H⁻ production by DEA to gas-phase SnH3(SH) with SnH2(SH) as the neutral fragment was studied in ωB97M-V//ωB97X-D3(BJ) (remark: not checked against measurements), where its thermochemical threshold E_th(0 K) equals 2.34 eV.